First-principles data

Crystal  Space group  System  Functional  Remark  Total magnetization of the cell [μ_B]
Ti₂Mo₂S₇Te  No. 156  neutral vacant S site (site 4 of 7), 36 atoms per supercell  v2-sregTM  doubtful  2.148